Calculated properties

We ran r²SCAN+rVV10 on Mo/1H-MoSe₂ monolayer with one upper-face Se monovacancy (one Mo atom, no substrate) (transition-state structure for through-plane migration across the sheet) (remark: the top is a crossing of two electronic states) and found that its atom height above the monolayer mid-plane is -2.65 angstrom, its net Bader charge of Mo is 0.82 e, its m_Hirshfeld(Mo) is 2.54 μB, its total magnetisation is 2 μB, its closest Mo–Se distance is 2.36 angstrom and its minimum Mo-Mo distance is 2.72 angstrom.
We ran RPBE//rev-vdW-DF2 on atomic H adsorbed on Si-terminated tetragonal MoSi2(112) precovered with 7.3 Si per nm² (1.24 nm² cell) (remark: the same calculation in rev-vdW-DF2 missed its lab check on clean surfaces; the surface itself rearranges; the layer rearranges into a lower form than its reference; the search may have missed a lower arrangement of the layer) and found that its energy of formation from H₂(g) is -0.34 eV and its adsorption energy relative to that on the clean surface (positive = destabilized) is 0.13 eV.
We ran ωB97M-V//ωB97X-D3(BJ) on F atom elimination from IrF₃(NH₂) upon gas-phase electron capture to leave the IrF₂(NH₂)⁻ anion (remark: not checked against measurements) and found that its reaction threshold energy from thermochemistry at 0 K is 1.45 eV.
When Si on Al's site in Mo3Al in Pm-3n is calculated with r2SCAN, the ΔV_rel, 216-site supercell is -2.4 Å³, the nearest defect atom–Mo distance is 2.75 angstrom and the Bader charge of the Si defect atom is -0.65 e.
We ran r²SCAN+rVV10 on SiCl₄ on AlN(0001) with 75% of top Al sites capped by OH and 25% by H₂O (adsorbed without dissociation, 1.00/nm²) (remark: partly dissociated, with a bond stretched by over 18%; the slab has an unscreened polarization field; the surface is metastable, as it has a lower form; a bond of the surface opens) and found that its shortest Si_ads–O_surf bond distance is 1.61 angstrom, its shortest O-H···Cl hydrogen bond length, from surface H to acceptor Cl is 1.89 angstrom and its largest-magnitude change in Si-Cl bond length on adsorption (signed) is 0.365 angstrom.
We ran PBEsol on the Mo impurity on the (0001) surface of Ru (elemental ruthenium) in P6₃/mmc (substitutional Mo on a top-layer Ru site at the bottom of the B-type step (close-packed, triangular microfacet), one every 8.1 Å along the step, unreconstructed stepped (011̄9) surface with alternating A/B steps and terraces averaging 10.5 Å wide) and found that its μ(Mo) is 0.0 μB.
We ran LDA on Be-Sn co-doped wurtzite GaN with 4.17% Be and 4.17% Sn on the cation sites (stress-free, Ga₄₄Be₂Sn₂N₄₈ SQS supercell, one configuration, monodomain) (remark: not checked against measurements) and found that its e33 piezoelectric coefficient is 0.82 C/m², its e31 piezoelectric coefficient is -0.47 C/m², its e15 piezoelectric coefficient is -0.32 C/m² and its clamped-film piezoelectric coefficient e31,f is -0.67 C/m².
When an unsupported (112) nanosheet comprising 8 cationic layers of t-ZrO₂ (P42/nmc) (Miller indices refer to a 3.6 × 3.6 × 5.2 Å cell, 2 O per 37 Å² cell on each surface replaced by 2 F each) is calculated with r²SCAN+rVV10 (remark: not checked against measurements; the k-mesh can miss a band edge), the ionisation energy (mean of both faces) is 9.51 eV, the electron affinity averaged over both surfaces is 4.71 eV and the computed bandgap (counting any surface states) is 4.8 eV.